Calculated properties

rhombohedral cobalt nickel oxide CoNiO2 in R-3m, rhombohedral, biaxially strained by -2.4% in the (0001) plane | PBE | density of states within about 0.2 eV of the Fermi level: 0.560 states/eV per atom | mean Fermi velocity: 1.515 10⁵ m/s | spin polarisation near the Fermi level: -99.81 % | largest spin moment on one atom: 2.353 μB | energy relative to the unstrained cell: 6.784 meV/atom | mean in-plane stress, positive in tension: -5.078 GPa
orthorhombic Ta-Zn compound TaZn2 in Cmmm, orthorhombic | PW91 | density of states within about 0.2 eV of the Fermi level: 0.289 states/eV per atom
TiSSe, freestanding sheet, uniaxial strain ε_yy = -1.5%, y in-plane and ⊥ shortest lattice vector | r²SCAN | density of states within about 0.2 eV of the Fermi level: 0.147 states/eV per atom | energy relative to the unstrained cell: 2.253 meV/atom | uniaxial stress, positive in tension: -1.139 N/m
rhombohedral MnHgSSe in R3m, rhombohedral | r²SCAN | density of states within about 0.2 eV of the Fermi level: 0.227 states/eV per atom | mean Fermi velocity: 3.350 10⁵ m/s | spin polarisation near the Fermi level: 6.53 % | largest spin moment on one atom: 3.038 μB